crystal; symmetry; theory; result
tetragonal La₂Ir₄Ge₃As; No. 115; r2SCAN meta-GGA; "Bader partial charge averaged over La sites 1.64 e; Bader partial charge averaged over Ir sites -1.01 e; Bader partial charge averaged over Ge sites 0.28 e; Bader partial charge averaged over As sites -0.09 e"
monoclinic C₅H₄O₃; No. 14; HSE06 hybrid DFT; "calculated direct band gap 4.64 eV; calculated band gap including spin-orbit coupling 4.58 eV"
monoclinic KInAs; No. 12; r2SCAN+rVV10; cell volume per atom 30.5 Å^3/atom
triclinic AsSO₅; No. 2; r2SCAN meta-GGA; E(VB) − E(VB−1) 1.35 eV